Calculated properties

[ωB97M-V//r²SCAN+rVV10] amorphous Al2O3 film surface with an areal OH density of 7.2/nm², reaction SiH2Cl2 → SiH2Cl* + Cl* (with one of the surface's OH pulled off it and onto the Si, so that the unit has no bond to the surface), cell footprint 1.11 nm² (remark: not checked against measurements; a product has no bond to the surface, and might desorb; one patch of a glass that a learned potential made; other bonds change too; the slab has a lower form): reaction energy from the separated reactants to the adsorbed products = -1.04 eV
[optB88-vdW//r²SCAN+rVV10] clean (0001) surface of ruthenium, reaction [C2H3O2]* + Ru(acac)2(CO)2 → [C2H3O2]Ru(acac)2(CO)* + CO (Ru(acac)2(CO)2 = bis(acetylacetonato)dicarbonylruthenium) at a full inhibitor layer of acetic acid (bound by AcOH → C2H3O2* + ½ H2; 7.6 per nm²), cell footprint 1.57 nm² (remark: not checked against measurements): reaction energy from the separated reactants to the adsorbed products = 0.81 eV, overall reaction energy, separated reactants to separated products = 1.11 eV
[rev-vdW-DF2//r²SCAN+rVV10] hydroxylated hexagonal La2O3(0001), with 10.0 OH per nm², reaction [C6H5N]H* + Hf(NMe2)4 → [C6H5N]Hf(NMe2)3* + HNMe2 (Hf(NMe2)4 = tetrakis(dimethylamido)hafnium) at a full inhibitor layer of aniline (bound by aniline + OH* → C6H6N* + H2O; 3.3 per nm²), 1.20 nm² cell (remark: not checked against measurements; other bonds change too; the slab has a lower form; the surface has many forms, and lower ones may exist): reaction energy from the separated reactants to the adsorbed products = 0.99 eV, overall reaction energy, separated reactants to separated products = 0.67 eV
[optB88-vdW//r²SCAN+rVV10] bare TiN(100) slab, reaction Mo(cht)(CO)3 → C10H7MoO3* + H* (by C-H scission, on the surface's metal atoms; Mo(cht)(CO)3 = tricarbonyl(cycloheptatriene)molybdenum) at a full inhibitor layer of acetylacetone (enol) (bound by Hacac → C5H7O2* + ½ H2; 3.4 per nm²), less one molecule per cell,, cell footprint 1.78 nm² (remark: not checked against measurements; a product has no bond to the surface, and might desorb): reaction energy from the separated reactants to the adsorbed products = 0.34 eV
[optB88-vdW//r²SCAN+rVV10] W-terminated WC(0001), bare, reaction [C6H5N]H* + HfCl4 → [C6H5N]HfCl3* + HCl at a full inhibitor layer of aniline (bound by aniline → C6H6N* + ½ H2; 3.4 per nm²), cell footprint 0.88 nm² (remark: not checked against measurements; the layer has a lower form): overall reaction energy, separated reactants to separated products = 0.61 eV
[optB88-vdW//r²SCAN+rVV10] Mo(110), with half a layer of O in threefold hollows (2×1), reaction [C4H9S]* + HfCl4 → Cl* + [C4H9S]HfCl3 at a full inhibitor layer of butanethiol (bound by BuSH → C4H9S* + ½ H2; 5.0 per nm²), 1.82 nm² cell (remark: not checked against measurements): overall reaction energy, separated reactants to separated products = 1.14 eV
[rev-vdW-DF2//r²SCAN+rVV10] amorphous Si3N4 with 4.3 NH2 and 4.3 NH per nm², reaction [C9H21NO3Si]H* + Hf(NMe2)4 → [C9H21NO3Si]Hf(NMe2)3* + HNMe2 (Hf(NMe2)4 = tetrakis(dimethylamido)hafnium) at a full inhibitor layer of (3-aminopropyl)triethoxysilane (bound by APTES → SiC9H22NO3* + H*; 1.7 per nm²), 1.16 nm² cell (remark: not checked against measurements; its edge-sharing tetrahedra may be unusually reactive; one patch of a glass that a learned potential made; the reference layer relaxed to a lower form; the slab has a lower form): reaction energy from the separated reactants to the adsorbed products = -0.13 eV
[ωB97M-V//r²SCAN+rVV10] amorphous HfO2 film surface with an areal OH density of 6.7/nm², reaction Hf(NEtMe)4 → HfC12H32N4(H)* (in which the surface's O-H bond parts, with what it took from the surface in brackets; Hf(NEtMe)4 = tetrakis(ethylmethylamido)hafnium) at a full inhibitor layer of ethanol (bound by EtOH + OH* → C2H5O* + H2O; 5.9 per nm²), less one molecule per cell,, cell footprint 1.19 nm² (remark: not checked against measurements; a product has no bond to the surface, and might desorb; one patch of a glass that a learned potential made): reaction energy from the separated reactants to the adsorbed products = -0.54 eV
[rev-vdW-DF2//r²SCAN+rVV10] wurtzite-type CoO(0001) surface with a bridging OH coverage of 5.7 nm⁻² (model of the native oxide of Co), reaction MoO2Cl2 → MoO2Cl* + Cl* at a full inhibitor layer of acetylacetone (enol) (bound by Hacac + OH* → C5H7O2* + H2O; 2.8 per nm²), less one molecule per cell,, cell footprint 1.40 nm² (remark: not checked against measurements; this method nearly closes the oxide's gap): reaction energy from the separated reactants to the adsorbed products = -2.51 eV
[HSE06-D3(BJ)//r²SCAN+rVV10] a-MoO3 surface (4.1 OH nm⁻²) representing the native oxide of molybdenum, reaction Ru(EtCp)2 → C14H17Ru* + H* (by C-H scission; Ru(EtCp)2 = bis(ethylcyclopentadienyl)ruthenium) at a full inhibitor layer of pyridine (bound by pyridine → C5H4N* + H*; 2.0 per nm²), less one molecule per cell,, cell footprint 1.46 nm² (remark: not checked against measurements; one patch of a glass that a learned potential made): reaction energy from the separated reactants to the adsorbed products = 0.93 eV
[rev-vdW-DF2//r²SCAN+rVV10] amorphous WO3 with 4.1 OH per nm² (a model of tungsten's native oxide), carrying the product of O-H* + Mo(MeCp)(CO)2(NO) → O-Mo(CO)2(NO)* + MeCpH, reaction Mo(CO)2(NO)* + H2 → MoH(CO)2(NO)* + H* (with that H on an atom that held the fragment), cell footprint 1.46 nm² (remark: not checked against measurements; one patch of a glass that a learned potential made; the path was followed in a higher electronic state; the precursor's own reaction is doubtful): reaction energy from the separated reactants to the adsorbed products = 0.92 eV
[r²SCAN+rVV10] methylated a-SiO2 (SiOCH model) with 2.8 Si-CH3 and 1.4 OH per nm², reaction CCTBA → Co2(CO)5(C6H10)* + CO (CCTBA = dicobalt hexacarbonyl tert-butylacetylene), cell footprint 1.45 nm² (remark: not checked against measurements; one patch of a glass that a learned potential made; the slab may have a lower form): overall reaction energy, separated reactants to separated products = 0.89 eV
[RPBE//r²SCAN+rVV10] amorphous RuO2 film on Ru(0001) bearing 3.8 OH/nm² (model of the native oxide on Ru), reaction O-H* + AlMe3 → O-AlMe2* + CH4 (AlMe3 = trimethylaluminium), cell footprint 1.57 nm² (remark: not checked against measurements; its electronic state is in doubt; one patch of a glass that a learned potential made; the reference surface relaxed to a lower form): reaction energy from the separated reactants to the adsorbed products = -1.19 eV, overall reaction energy, separated reactants to separated products = -1.03 eV, ΔE_rxn (separated reactants → separated products, surface annealed) = -1.14 eV, energy of desorption of the volatile product = 0.16 eV
[r²SCAN+rVV10] Si-OH/Ge-H-terminated Si0.5Ge0.5(100), every dimer having OH on its Si and H on its Ge, on alternate sides of the row, reaction Ge-H* + MoOCl4 → Ge-(MoOCl4·H)*, cell footprint 1.22 nm² (remark: not checked against measurements; one random arrangement of the alloy): reaction energy from the separated reactants to the adsorbed products = -0.67 eV
[optB88-vdW//r²SCAN+rVV10] clean (111) surface of copper, reaction [C2H2N3]* + Ru(tmm)(CO)3 → [C2H2N3]Ru(tmm)(CO)2* + CO (Ru(tmm)(CO)3 = tricarbonyl(trimethylenemethane)ruthenium) at a full inhibitor layer of 1,2,4-triazole (bound by triazole → C2H2N3* + ½ H2; 5.4 per nm²), cell footprint 1.48 nm² (remark: not checked against measurements): reaction energy from the separated reactants to the adsorbed products = -0.05 eV, overall reaction energy, separated reactants to separated products = 0.26 eV
[rev-vdW-DF2//r²SCAN+rVV10] clean (111) surface of platinum, reaction HfCl4 → HfCl3* + Cl* at a full inhibitor layer of butylphosphonic acid (bound by BuPO3H2 → PC4H10O3* + ½ H2; 4.8 per nm²), less one molecule per cell,, cell footprint 1.67 nm² (remark: not checked against measurements; the reference layer relaxed to a lower form): reaction energy from the separated reactants to the adsorbed products = -1.78 eV
[optB88-vdW//r²SCAN+rVV10] clean (110) surface of tungsten, reaction WF6 → WF5* + F* at a full inhibitor layer of butanethiol (bound by BuSH → C4H9S* + ½ H2; 6.1 per nm²), less one molecule per cell,, cell footprint 1.48 nm² (remark: not checked against measurements; the inhibitors move aside, over an unknown barrier; the reference layer relaxed to a lower form): reaction energy from the separated reactants to the adsorbed products = -2.24 eV
[rev-vdW-DF2//r²SCAN+rVV10] bare cubic TaN(100), distorted, reaction Hacac → C5H8O2* (in which its C bonds to the surface's N; Hacac = acetylacetone (enol)), 1.54 nm² cell (remark: not checked against measurements; a structure isn't fully relaxed; its electronic state is in doubt; the ideal slab's distortion is peculiar to this cell): reaction energy from the separated reactants to the adsorbed products = -1.90 eV
[rev-vdW-DF2//r²SCAN+rVV10] hydroxylated wurtzite ZnO(0001), with 5.6 bridging OH per nm², reaction Mo(CO)6 → Mo(CO)5* + CO, 1.08 nm² cell (remark: not checked against measurements; the polar slab has an unscreened field): reaction energy from the separated reactants to the adsorbed products = -0.19 eV, overall reaction energy, separated reactants to separated products = 0.03 eV, energy of desorption of the volatile product = 0.22 eV
[r²SCAN+rVV10] bare Rh(111), reaction MoF6 → MoF5* + F*, 0.99 nm² cell (remark: not checked against measurements; r2SCAN+rVV10's magnetism here may be an artefact): adsorbed-product state energy with respect to the isolated reactants (with annealing of the surface) = -1.44 eV
[ωB97M-V//r²SCAN+rVV10] fully H-covered 4H-SiC(0001) with one adatom on each top Si site, reaction Si-H* + HfCp(NMe2)3 → Si-NMe2* + HfH(C5H5)(NMe2)2 (HfCp(NMe2)3 = (cyclopentadienyl)tris(dimethylamido)hafnium), cell footprint 0.98 nm² (remark: not checked against measurements; on the hexagonally stacked one of this polytype's two terraces): reaction energy from the separated reactants to the adsorbed products = -0.23 eV, overall reaction energy, separated reactants to separated products = 0.57 eV, energy of desorption of the volatile product = 0.80 eV
[optB88-vdW//r²SCAN+rVV10] clean (110) surface of tantalum, reaction MoF6 → MoF4* + F* + F*, cell footprint 1.23 nm² (remark: not checked against measurements; a structure isn't fully relaxed; its electronic state is in doubt; other bonds change too): adsorbed-product state energy with respect to the isolated reactants (with annealing of the surface) = -7.26 eV
[optB88-vdW//r²SCAN+rVV10] Si(100)-(2×1) with one Si–NH2 and one Si–H per dimer and all Si–NH2 sites along the same edge of the row, reaction N-H* + MoO2Cl2 → N-MoO2Cl* + HCl, cell footprint 1.18 nm² (remark: not checked against measurements): overall reaction energy, separated reactants to separated products = -0.09 eV
[optB88-vdW//r²SCAN+rVV10] clean (0001) surface of cobalt, reaction Ru(cymene)(chd) → Ru(cymene)* + chd* (Ru(cymene)(chd) = (1,3-cyclohexadiene)(p-cymene)ruthenium), cell footprint 1.47 nm² (remark: not checked against measurements): adsorbed-product state energy with respect to the isolated reactants (with annealing of the surface) = -2.76 eV
[r²SCAN+rVV10] bare NiAl(110), reaction [C6H6N]* + Ru(EtCp)2 → EtCp* + [C6H6N]Ru(EtCp) (Ru(EtCp)2 = bis(ethylcyclopentadienyl)ruthenium) at a full inhibitor layer of aniline (bound by aniline → C6H6N* + ½ H2; 4.3 per nm²), less one molecule per cell,, 0.92 nm² cell (remark: not checked against measurements): overall reaction energy, separated reactants to separated products = 2.90 eV
[optB88-vdW//r²SCAN+rVV10] bare CoSi2(111), ending in a Si-Co-Si trilayer, reaction MoCl5 → MoCl4* + Cl* at a full inhibitor layer of (dimethylamino)trimethylsilane (bound by SiMe3(NMe2) → SiC5H14N* + H*; 2.7 per nm²), 1.10 nm² cell (remark: not checked against measurements; includes a rearrangement of the surface; other bonds change too; the inhibitors move aside, over an unknown barrier): reaction energy from the separated reactants to the adsorbed products = -1.99 eV